Computed values

Ga3PAsSb (space group #8) was studied in PBE+D3(BJ) (remark: doubtful: it includes the strain energy of another functional's geometry), where its energy of formation equals -0.24 eV per atom. Within DFT (PBE), HfZrPtAl (space group #216) is found to have an energy of formation of -0.37 eV per atom. Al5NP2As2 (space group R3m) was studied in DFT (PBE), where its energy of formation equals -0.49 eV per atom. Nb6AlSiC4 (space group P-6m2) was studied in r²SCAN+rVV10 (remark: doubtful: it includes the strain energy of another functional's geometry), where its energy of formation equals -0.66 eV per atom.